C12H8Br2CoN4 (P-1, #2)
functional: r²SCAN+rVV10
shear modulus: 4.3 GPa
elastic modulus (E): 11.6 GPa
Poisson coefficient: 0.35
theoretical density: 2.15 g/cm3
incompressibility K: 10.1 GPa
AU: 13

Cs2PtSe2 (Immm, #71)
functional: r²SCAN+rVV10
Pt–Se nearest-neighbor distance: 2.50 angstrom
Cs–Se nearest-neighbor distance: 3.61 angstrom

Ba2MgCu2 (R-3m, #166)
functional: r²SCAN+rVV10
number of 5p electrons per barium atom in filled states: 6.0
occupied Ba 5p band centre relative to EF: -14.45 eV
number of 3d electrons per copper atom in filled states: 9.9
occupied Cu 3d band centre relative to EF: -3.01 eV

Mg6PtAg (R-3m, #166)
functional: r2SCAN
average Bader charge of Mg: 1.41 e
average Bader charge of Pt: -4.87 e
average Bader charge of Ag: -3.57 e